DFT results

| Formula | Space group | Method | D_calc [g/cm3] | Cohesive energy Ec [eV/atom] | experiment |
|---|---|---|---|---|---|
| cubic CsClO₄ | #216 | r²SCAN | 3.14 | 2.91 | CsClO4 (Pnma): density 3.327 g/cm³ (298 K) |